DFT results

Task: estimate the transition-state theory on optB88-vdW//r2SCAN+rVV10 result for the reaction BuNH2 → C4H10N* + H* (by N-H scission, opening one of the surface's Si-O bonds; BuNH2 = butylamine) on a-SiO2 (4.1 OH/nm²) (10 Pa gas pressure, 1.45 nm² cell) (remark: r2SCAN+rVV10 missed its lab check on sticking probabilities; one patch of a glass that a learned potential made; the product can fall back, so it assumes a further step that takes 1 s; the slab has a lower form; with estimated vibrations).
Answer: log10(r_net / s⁻¹) per site at 150 °C, competing reactions neglected -10.4, log10(r_net / s⁻¹) per site at 250 °C, competing reactions neglected -8.8, log10(r_net / s⁻¹) per site at 350 °C, competing reactions neglected -9.5 and log10(r_net / s⁻¹) per site at 450 °C, competing reactions neglected -10.2